Simulation summary

When the tetragonal (P42/nmc) phase of HfO2 with cation-site Nb on 12.5% of cation sites and anion-site N on 6.25% of anion sites (σ = 0, single SQS configuration, Hf28Nb4O60N4) is calculated with hybrid DFT (HSE06) (remark: the same calculation in r2SCAN+rVV10 missed its lab check; the tetragonal cell is distorted, and is tetragonal only on average), the mean static k value at fixed strain is 40.1, the smallest eigenvalue of the static εr tensor at zero strain change is 18.8, the intermediate principal low-frequency dielectric constant at constant strain, ionic plus electronic is 47.0 and the greatest principal value of the static relative permittivity tensor at zero strain change is 54.6.
We ran LAK + Landauer transport on the (1 1 -2 11)[1-100] symmetric tilt GB in hcp Ru (remark: the same calculation in r2SCAN missed its lab check) and found that its specific resistance is 0.707 fΩ m², its average electron reflection coefficient is 55.1 % and its Landauer conductance per unit area is 0.7797 ×10¹⁵ S/m².
We ran ωB97M-V//ωB97X-D3(BJ) on the gas-phase dissociative electron attachment e⁻ + 4-ClC6H4NH2 → C6H5ClN⁻ (SMILES [NH]c1ccc(Cl)cc1) + H (parent molecule: 4-chloroaniline) (remark: not checked against measurements) and found that its thermodynamic energy threshold E_thr at 0 K is 2.07 eV.
We ran ωB97M-V//ωB97X-D3(BJ) on the breakup of the free negative ion YS⁻ into atomic yttrium and S⁻ (remark: not checked against measurements; an atom's spin-orbit lowering may be too small) and found that its reaction energy for dissociation at 0 K is 4.72 eV.
When the 180° domain wall on (31-40) in wurtzite CdS (an IDB* with a kink every 3½ cells, whose step moves those kinks) is calculated with r2SCAN+rVV10, the mean Cd bond length in the bulk-like region of a domain is 2.534 Å, the Cd mean bond length (domain wall) is 2.534 Å and the mean bond length about Cd atoms at the energy maximum along the wall-migration path is 2.531 Å.
We ran rev-vdW-DF2 on TiBr4 adsorbed on Al-terminated γ-TiAl(110) (remark: this method missed its lab check on binding energies) and found that its free energy of adsorption with harmonic vibrational contributions at 200 °C and 10 Pa is -1.02 eV, its free energy of adsorption with harmonic vibrational contributions at 300 °C and 10 Pa is -0.75 eV and its free energy of adsorption with harmonic vibrational contributions at 400 °C and 10 Pa is -0.48 eV.
We ran r2SCAN+rVV10 on Al0.83Sc0.17N (wurtzite), Ga content 16.7% of cation sites (0 GPa, Al32Sc8Ga8N48 quasirandom supercell, single configuration, one polar domain) (remark: not checked against measurements) and found that its piezoelectric stress coefficient e33 is 1.77 C m⁻², its piezoelectric stress coefficient e31 is -0.65 C m⁻², its piezoelectric stress coefficient e15 is -0.30 C m⁻² and its effective e31 of a clamped film is -1.38 C m⁻².
We ran rev-vdW-DF2 on surface-bound SiHBr3 on (210)-oriented HfSi (silicon termination, axial lengths b < c < a) (remark: this method missed its lab check on binding energies; some starts fell apart, so it may be short-lived) and found that its free energy of adsorption with harmonic vibrational contributions at 200 °C and 10 Pa is -0.79 eV, its free energy of adsorption with harmonic vibrational contributions at 300 °C and 10 Pa is -0.53 eV and its free energy of adsorption with harmonic vibrational contributions at 400 °C and 10 Pa is -0.27 eV.
When an Au atom occupying a Si lattice site (Au_Si) in β-trisilicon tetranitride (charge +1, spin 1, about C1 symmetry, nucleus: N with 3 Si at 1.76 to 1.77 Å, 2.5 Å from the atom with the most spin) is calculated with r2SCAN on HSE06 geometries, the CQ(¹⁴N) is -0.82 MHz and the site spin magnetisation (Voronoi-cell integration) is 0.203 electrons.
We ran harmonic transition-state theory on r2SCAN+rVV10//rev-vdW-DF2 on the reaction Ni(EtCp)2* → Ni(cyclo[C(CHCH3)CHCHCHCH])(EtCp)* + H* on Ni-terminated δ-Ni2Si(100) (axes b < a < c) precovered with 22.9 Ni per nm² (supercell area of 1.57 nm²) (remark: the same calculation in rev-vdW-DF2 missed its lab check on clean surfaces' barriers; may include the slab's own magnetism; may be too fast, as any rise to the separated fragments isn't counted) and found that its log10(kf/s⁻¹) at 200 °C is 10.5, its log10(kf/s⁻¹) at 300 °C is 10.9, its log10(kf/s⁻¹) at 400 °C is 11.2 and its log10 of the reactive uptake coefficient per gas-surface collision at T = 300 °C is 0.0.
When the reaction cyclo[C(CCH)CCHCHCH]* → cyclo[C(C)CCHCHCH]* + CH* on Al/Ni-terminated NiAl(110) is calculated with harmonic transition-state theory on optB88-vdW//rev-vdW-DF2 (remark: the same calculation in rev-vdW-DF2 missed its lab check on barriers), the log10(kf/s⁻¹) at 200 °C is -2.5, the log10(kf/s⁻¹) at 300 °C is 0.2, the log10(kf/s⁻¹) at 400 °C is 2.1 and the log10 of the backward rate constant in site⁻¹ s⁻¹ at 300 °C and unit coverages is 5.8.
When O on N's site in a stack of monoclinic HfO2(010) between TiN(001) electrodes with 7.5 more O per nm² (in the electrode's outer plane at interface 1, at a site bonded to 5 Ti, 9.4×10¹³ per cm²) is calculated with hybrid DFT (HSE06) (remark: one site in one model; only its sign was checked against measurements), the shift of the metal/oxide barrier for electrons (positive toward higher effective work function) is -0.01 eV.